DFT results

LaCuGa2Al (Imm2, no. 44), keeping the LaPtGa2Al lattice by DFT (PBEsol) -> λ 0.319, mean free path of electrons at 300 K 11.67 nm
TiPtZn (Cmcm, no. 63) by DFT (r2SCAN) -> λ 0.634, mean free path of electrons at 300 K 4.736 nm
Ba2Ag2In (Immm) by DFT (r2SCAN) -> λ 0.505, mean free path of electrons at 300 K 3.966 nm
W6SiAs (Pm-3, no. 200), keeping the V6SiAs lattice by DFT (r2SCAN) -> λ 0.471, mean free path of electrons at 300 K 8.607 nm
Sc3Ge (Pm-3m, no. 221) by DFT (PBEsol) (remark: doubtful) -> λ 1.202, mean free path of electrons at 300 K 1.107 nm
Ti3Ir2NiZnAl2 (Amm2) by DFT (r2SCAN) (remark: doubtful) -> λ 0.451, mean free path of electrons at 300 K 2.788 nm
MgNbRuNi (F-43m, no. 216) by DFT (r2SCAN) -> λ 0.489, mean free path of electrons at 300 K 3.147 nm
LaYAgZn (F-43m, no. 216) by DFT (r2SCAN) -> λ 0.570, mean free path of electrons at 300 K 3.404 nm
Ti2WSi6 (C222, no. 21) by DFT (r2SCAN) -> λ 0.229, mean free path of electrons at 300 K 15.57 nm
NbSi (P213, no. 198) by DFT (PBEsol) -> λ 0.778, mean free path of electrons at 300 K 4.437 nm
TaNbCN (Pmm2, no. 25) by DFT (r2SCAN) -> λ 0.521, mean free path of electrons at 300 K 4.160 nm
NbW2Mo (F-43m, no. 216) by DFT (r2SCAN) -> λ 0.243, mean free path of electrons at 300 K 17.73 nm
Be2Au (Fd-3m), on the lattice of Be2Cu by DFT (r2SCAN) -> λ 0.214, mean free path of electrons at 300 K 29.75 nm
IrCuAl2 (Cmme, no. 67) by DFT (r2SCAN) (remark: doubtful) -> λ 0.189, mean free path of electrons at 300 K 59.61 nm
cubic Ti2C by DFT (r2SCAN) -> λ 0.172, mean free path of electrons at 300 K 9.358 nm
Ru3Ir (Pmm2, no. 25) by DFT (r2SCAN) -> λ 0.442, mean free path of electrons at 300 K 7.669 nm
Zn3Al (Pm-3m) by DFT (r2SCAN) -> λ 0.511, mean free path of electrons at 300 K 13.91 nm
Pd7Zn (Fm-3m, no. 225), keeping the Au7Zn lattice by DFT (r2SCAN) -> λ 0.504, mean free path of electrons at 300 K 4.190 nm
cubic Laves phase ScNi2 by DFT (r2SCAN) -> λ 0.263, mean free path of electrons at 300 K 5.754 nm
Sc2IrCu (Fm-3m, no. 225) by DFT (r2SCAN) -> λ 0.276, mean free path of electrons at 300 K 9.023 nm
AgZrZnSn (Pmmm, no. 47) by DFT (r2SCAN) -> λ 0.281, mean free path of electrons at 300 K 11.29 nm
Hf2CN (Pnnm, no. 58) by DFT (PBEsol) -> λ 0.545, mean free path of electrons at 300 K 4.965 nm
LaCo2B2 (Fddd, no. 70), keeping the YCo2B2 lattice by DFT (PBEsol) -> λ 0.320, mean free path of electrons at 300 K 6.182 nm
Y3TaN4 (Cmmm), on the lattice of Sc3TaN4 by DFT (PBEsol) -> λ 0.368, mean free path of electrons at 300 K 13.86 nm